Simulation summary

Formula  Symmetry  System  Theory  Remark  Result
splitting of the silicon–bromine bond of Si(SiH3)3–Br (a cluster mimicking silicon etched with a halogen) by HF2⁻ in water  -  +1 explicit H2O, [etchant] = 1 M, associative route  ωB97M-V/SMD//B3LYP-D4  this method missed its lab check; no saddle was found, so a constrained structure stands in for it; with so few waters the separated reactants lie too high, so the etchant seems too reactive  electronic energy of the first transition state (Si-F bond formation) relative to the separated reactants -24.5 kJ mol⁻¹; electronic energy ΔE of the second TS (rupture of the Si–Br bond) measured from the separated reactants -72.3 kJ mol⁻¹
HF-mediated Sn–O bond scission in the SnO2 model cluster Sn(OH)2F-OSn(OH)3 in water  -  3 additional explicit H₂O, etchant at 1 mol L⁻¹, path starting with binding of the new group at the metal center  ωB97M-V/SMD//B3LYP-D4  this method missed its lab check; the metal has fewer neighbors than in many solids, so may react far more easily than its film; the metal may hold too few waters; ωB97M-V's barriers on metals are below measured ones; forms with a further bridge, which can be much lower, were left out  gas-phase electronic energy component of the Gibbs free energy of activation at 25 °C 58.4 kJ mol⁻¹; continuum solvation component of the Gibbs free energy barrier at 25 °C -4.0 kJ mol⁻¹; zero-point vibrational energy (ZPVE) contribution to the Gibbs energy of activation at 25 °C -0.6 kJ mol⁻¹; thermal contribution to the activation enthalpy (excluding zero-point energy) at 25 °C -1.3 kJ mol⁻¹; entropic component of the activation free energy (−TΔS, 25 °C) 1.6 kJ mol⁻¹
monoclinic zirconium dioxide  -  C(O) defect, O site in a shell of 4 Zr, mean radius 2.21 Å, charge states +1 and 0 with net moments of 1 μB and 0 μB respectively, the +1 state being metastable  HSE06  one charge is never the lowest (negative U); such barriers missed their lab check, and real ones can be far lower  classical barrier to electron trapping by the defect in charge state +1, from configuration-coordinate curves 0.43 eV; activation barrier for capture of an electron at charge +1, Marcus model 0.32 eV
monoclinic HfO2  P21/c  N on O's site next to Ta on Hf's site, charge -1, spin 1/2, on the O site with 4 Hf at a mean 2.20 Å, about C1 symmetry, nucleus: Hf with 6 O at 2.05 to 2.26 Å and 1 N at 2.12 Å, 3.34 Å from the atom with the most spin  HSE06  hardly checked against measurements for such a metal; the isotropic part lacks core polarization  ¹⁷⁷Hf Fermi contact hyperfine interaction 18.9 MHz; dipolar ¹⁷⁷Hf hyperfine coupling constant T (A∥ = a_iso + 2T) -0.36 MHz
free-standing wz-AlN(0001) (bulk space group P6_3mc, thickness of 7 cation layers)  -  2×2 cell, 3 OH⁻ on the positive face and 3 H⁺ on the negative face, 1 Sc substituting Al per 33 Å² cell, dopants in the outermost cation layer of the negative face  LDA on r2SCAN+rVV10 geometries  not checked against measurements; sensitive to the arrangement of H  doping-induced shift of the vacuum level at the positive polar face relative to that at the negative polar face -0.11 eV
pre-reaction complex of the gas-phase insertion Al(CH3)2Cl + SiHCl → Al(SiHCl2)(CH3)2  -  calculated as a singlet  ωB97M-V//ωB97X-D3(BJ)  not checked against measurements  enthalpy change from the free reactants at 298 K -104.3 kJ mol⁻¹
wurtzite AlN  P63mc  C on N's site next to S on N's site, charge +1, spin 1/2, about Cs symmetry, nucleus: Al with 4 N at 1.88 to 1.90 Å, 4.76 Å from the atom with the most spin, mean of 2 alike  r2SCAN on HSE06 geometries  the isotropic part lacks core polarization  ²⁷Al isotropic hyperfine coupling constant 4.42 MHz; ²⁷Al anisotropic hyperfine constant b (A∥ = a + 2b) 1.10 MHz
Pt(111)/w-Al0.67Sc0.33N(0001)/Pt(111) capacitor in short circuit  -  8 cation planes thick, ordered alloy with zigzag chains of the rarer cation, fcc Pt strained to fit the film, abrupt single-domain model, with Ga in place of all the outermost cations at its top interface, polarized toward the top interface, at the interface that the polarization points away from  r2SCAN+rVV10  not checked against measurements  surface density of contacts between the film's N and the electrode's Pt 10.9 per nm²; length of the shortest contact between nitrogen in the film and platinum in the electrode 2.09 angstrom; average N(film)–Pt(electrode) contact distance 2.12 angstrom; surface density of contacts between the film's Sc and the electrode's Pt 14.5 per nm²; length of the shortest contact between scandium in the film and platinum in the electrode 2.67 angstrom; average Sc(film)–Pt(electrode) contact distance 3.32 angstrom
Ta  Im-3m  Nb migration by the vacancy mechanism, path: the lowest for long-range travel, on Ta's site, paired with a vacancy of Ta  RPBE  -  diffusion barrier 0.71 eV
trivalent silicon center bonded to two Si and one O near the interface of (001) silicon with a SiO2 interlayer capped by HfO2 (model 2)  -  0.5 Å into the Si from interface 1, the upper (001) face of Si against SiO2, total charge 0, reaction: Si• + HF → Si-F + H  LC-ωPBE  one path at one site in one model; the released atom ends up bonded, not free; an end point may not be fully relaxed; the reactants have a lower arrangement; not checked against measurements  forward reaction barrier 1.28 eV; reaction energy -2.15 eV
hexagonal La2O3  P-3m1  vacancy of O next to interstitial H, charge -3, spin 1, on the O site with 4 La at a mean 2.39 Å, about C3v symmetry  r2SCAN on HSE06 geometries  not fully relaxed  N↑ − N↓ summed over all H atoms 0.03 electrons; N↑ − N↓ summed over all La atoms 1.16 electrons; N↑ − N↓ summed over all O atoms 0.81 electrons
an extra Ni atom in silicon-rich hydrogenated amorphous silicon nitride (SiN:H) with 13% H  -  Fermi level at mid-gap  r2SCAN+rVV10 on r2SCAN geometries  not checked against measurements; the glass is a bond-switching model  energetically favoured charge state 0.00 e
bare tetragonal W2N(001), of the β-Mo2N type  -  ordered monolayer of the carboxylic acid C19H38O2 (R-COOH → RCOO* + ½ H2, R = octadecyl), 3.64 molecules per nm², 2 per cell  r2SCAN+rVV10 on rev-vdW-DF2 geometries  not checked against measurements  bare-substrate work function 3.92 eV
Si0.5Ge0.5(100), with OH on each dimer's Si and H on its Ge, on alternate sides of the row  -  band of the bend of GeH bonded to three Si (2 modes per cell) at the reacting site before the step O-H* + SiMe3(NMe2) → O-SiMe3* + HNMe2, 1.2 nm² cell  PBEsol  not checked against measurements; one random arrangement of the alloy  IR band intensity per simulation cell (electric field along the surface normal) 1.0 km/mol
reaction SiH3N(CH3)2* → N(CH3)2* + SiH3* on Si-terminated TaSi2(10-12) whose surface already holds 7.9 CH3O per nm²  -  periodic surface cell of 1.53 square nanometres  rev-vdW-DF2  this method missed its lab check on clean surfaces' barriers; the layer has a lower arrangement that the search missed; the surface itself rearranges; counts from the reactant's rearranged layer; the top may be too high, as its layer is in a higher form than the reactant's; the search may have missed a lower arrangement of the layer; may include a further rebuilding of the surface; only an estimate, as no saddle converged  transition-state level on the energy profile, with the gas-phase reactant as zero 0.98 eV
gas-phase dissociative electron attachment e⁻ + La(iPr-fmd)3 → La(iPr-fmd)2⁻ + iPr-fmd  -  iPr-fmd: N,N'-diisopropylformamidinato  r2SCAN-D4//ωB97X-D3(BJ)  not checked against measurements  thermodynamic threshold energy at 0 K 4.61 eV
pristine (110) face of NiAl  -  ordered monolayer of the carboxylic acid C13H10O2 (R-COOH → RCOO* + ½ H2, R = biphenyl-4-yl), coverage 3.46 molecules nm⁻², 2 per surface cell  r2SCAN+rVV10 on rev-vdW-DF2 geometries  this kind of calculation missed its lab check; such changes were mostly too negative  ΔΦ -1.94 eV
amorphous 1:1:4 indium-gallium-zinc oxide  -  Zn atom (bonded to 4 O; 2.46 Å from the defect) at an O vacancy holding one H (charge -1; as H on metal; the missing O was bonded to 1 Ga and 2 Zn; nearest metals Zn at 1.4 Å, Ga at 1.8 Å, Zn at 2.0 Å, Zn at 3.4 Å and In at 3.6 Å)  HSE06 on r2SCAN geometries  such values missed their lab check; a learned potential made the glass; it may ionize in a larger cell; metals trap two of the electrons, and in HSE06 such forms are almost never as stable as charge +1  ⁶⁷Zn quadrupolar coupling constant C_Q -15.1 MHz
amorphous 2:3:1 indium-gallium-zinc oxide  -  H atom (neighbours Zn at 1.69 Å (which has 3 O), Ga at 1.76 Å (4 O); nearest O at 2.56 and 2.65 Å) at an O vacancy holding one H (charge 0; as H on metal; the missing O was bonded to 1 In, 1 Ga and 1 Zn; nearest metals Ga at 1.9 Å, Zn at 2.0 Å, In at 2.1 Å, In at 3.2 Å and In at 3.2 Å)  r²SCAN  not checked against measurements; a learned potential made the glass; it may ionize in a larger cell; this form is never the stable one in HSE06  isotropic hyperfine coupling a_iso(¹H) 64 MHz; ¹H hyperfine interaction along the principal axis of weakest coupling 57.1 MHz; A_mid(¹H) (hyperfine principal value of intermediate magnitude) 58.9 MHz; ¹H A-tensor principal value (largest by absolute value) 75.9 MHz
alpha-quartz GeO2  P3121  interstitial Ar  HSE06  -  nearest-neighbour Ar–O distance, charge state 0 2.54 angstrom
SiO2 on the polar faces of Al0.25Ga0.75N  -  N atom (bonded to 1 Al at 1.79 Å and 2 Ga at 1.84 to 1.85 Å; 0.0 Å from the defect's centre; 1.0 Å into the Al0.25Ga0.75N from the interface at the N face (000-1) of Al0.25Ga0.75N) at an N dangling bond (backed by two Ga and one Al) (charge -1; 1.0 Å into the Al0.25Ga0.75N from the interface at the N face (000-1) of Al0.25Ga0.75N) in a stack  HSE06  one small model of the interface  ground-state IAO charge of N -0.99 e
clean Ni(111)  -  ordered monolayer of the phosphonic acid C11H25O4P (R-PO(OH)2 → RPO3H* + ½ H2, R = 11-hydroxyundecyl)  optB88-vdW on rev-vdW-DF2 geometries  not checked against measurements; a small difference, which magnifies errors  differential reaction energy per molecule from 3.21 to 3.85 molecules/nm² (negative = favorable) -2.4 eV; differential reaction energy per molecule from 3.85 to 4.81 molecules/nm² (negative = favorable) -3.4 eV
amorphous Al2O3 with 7.2 OH groups/nm²  -  N atom (bonded to C and Ta; accepting an H bond from O) of intact adsorbed Ta(NtBu)(NEt2)3, θ = 0.45 nm⁻²  r2SCAN+rVV10  one small patch, and a learned potential made the glass; the surface is metastable, as it has a lower form; at best metastable, as a reacted form is lower  internuclear distance of the nitrogen-carbon bond 1.46 angstrom; internuclear distance of the nitrogen-tantalum bond 1.84 angstrom; length of the hydrogen bond accepted from oxygen, measured between H and the acceptor 1.61 angstrom; perpendicular height above the outermost heavy atom of the adsorbate-free substrate 1.8 angstrom
Rh in place of one Ti atom 4.0 Å below the Al-terminated Al3Ti(110) surface  -  -  rev-vdW-DF2  -  h_Rh above the clean-surface top atomic plane -4.07 angstrom; shift of Rh from its lattice site 0.05 angstrom; minimum Rh–Al interatomic distance 2.61 angstrom; Bader charge on Rh -2.00 e; max. host atom displacement 0.08 angstrom